DFT results

Q: What does r²SCAN+rVV10 give for orthorhombic EuGa2Se4 (space group Cccm)?
A: The net magnetic moment is 0.00 μB per atom.